Calculated properties

With r2SCAN meta-GGA, we obtain for MgB9N (R-3m, rhombohedral) a gap slope with pressure of -4.2 meV/GPa, a calculated gap slope with log volume of 0.91 eV, a calculated least direct gap slope with log volume of 0.79 eV and a hydrostatic bulk modulus of 215 GPa.
Calculations on Cu2YLaGe2 (P-3m1, trigonal) with r2SCAN meta-GGA yield an interband ε2 (3 eV) of 11 and an interband ε2 (5 eV) of 9.3.
With r2SCAN shifted to the HSE06 gap, we obtain for CoCu2GeSe4 (I-4, tetragonal) a refractive index at 589 nm (across c) of 4.09 and a refractive index at 589 nm (along c) of 3.79.
Calculations on Tl4K2O7 (P-31m, trigonal) with r2SCAN meta-GGA yield an electron density of states mass of 0.21 m_e, an effective density of conduction states at 300 K of 2.4e+18 per cm³, a distance to the next conduction band of 3.01 eV, a hole mass of 3.0 m_e, a hole density of states mass of 7.5 m_e and an effective density of valence states at 300 K of 5.1e+20 per cm³.